## cubic Mo (space group No. 229), (100) cleavage with Mn replacing Mo atoms at the fracture plane, 2.52 Mn per nm² or 1 per 4 primitive cells of the plane, neutral cell, cut between atomic planes 1.58 Å apart, with Mn in the crystal before cleaving
DFT (r2SCAN) results
remark: r2SCAN probably overstates the clean faces' magnetism
QTAIM atomic charge q(Mn): 0.20 e
nearest Mn–Mo separation: 2.741 Å
local magnetic moment on Mn: 3.31 μB
elongation along the sheet normal: -0.02 Å

## extra Mn atom in organosilicate glass (SiCOH), CH2 bridge fraction 25%, charge 0, mean over cells' lowest sites
DFT (r2SCAN) results
remark: the glass is a bond-switching model
electrons lost by Mn according to Bader charge analysis: 1.21 e
total spin moment of the cell: 5 μB